- Cs₂CoCrS₄ (Fddd): r2SCAN+rVV10 shifted to the HSE06 gap index of refraction for a-polarized light (589 nm) 2.63, n (E ∥ b, λ = 589 nm) 2.10, refractive index at 589 nm for light polarized along c 2.20
- CdCoPu₂O₈ (Cmmm): r2SCAN+U shifted to the HSE06 gap 589 nm refractive index 4.10
- Ba2RhOF6 (Cc): r2SCAN shifted to the HSE06 gap 589 nm refractive index 1.80
- Ca2SnSe3 (Immm): r2SCAN+rVV10 shifted to the HSE06 gap 589 nm refractive index 3.20